Simulation summary

1. tetragonal FeTaTi2 [P4/mmm, tetragonal]: r2SCAN meta-GGA density of states within about 0.2 eV of the Fermi energy 0.752 states/eV per atom, average Fermi velocity 3.500 10⁵ m/s
2. Sc4PtInAlGa [R3m]: r2SCAN meta-GGA density of states within about 0.2 eV of the Fermi energy 0.478 states/eV per atom
3. monoclinic Hg4CdSe2Te3 [C2/m, monoclinic], P = 6 GPa: r2SCAN meta-GGA density of states within about 0.2 eV of the Fermi energy 0.435 states/eV per atom
4. monoclinic Cu3Ag [C2/m, monoclinic], +2.4% biaxial strain in (001), no Poisson relaxation: HSE06 hybrid DFT density of states within about 0.2 eV of the Fermi energy 0.231 states/eV per atom, average Fermi velocity 13.47 10⁵ m/s
5. cubic NbBaO3, P = 6 GPa: HSE06 hybrid DFT density of states within about 0.2 eV of the Fermi energy 0.169 states/eV per atom
6. hexagonal Pd6CuSb2 [P-62m, hexagonal]: SG4 (remark: doubtful) density of states within about 0.2 eV of the Fermi energy 0.490 states/eV per atom
7. PbSnHgSe3 [Imm2]: DFT-LDA density of states within about 0.2 eV of the Fermi energy 0.223 states/eV per atom
8. tetragonal Ni4HfS4 [I-42m, tetragonal], under biaxial strain of +0.5% in the (110) plane: r²SCAN+rVV10 density of states within about 0.2 eV of the Fermi energy 0.819 states/eV per atom, energy relative to the unstrained structure 0.302 meV/atom, average in-plane stress (tensile positive) 0.665 GPa